Computed values

AgZn2AlSe4 (space group I-42m) was studied in TM (remark: doubtful: it includes the strain energy of another functional's geometry), where its formation energy equals -0.55 eV/atom.
A neutral vacant Cl site in CsSbCl<sub>6</sub> (space group R-3) (32-atom cell) was studied in evGW0@r2SCAN (remark: doubtful), where its calculated largest energy gap near the Fermi level equals 2.747 eV.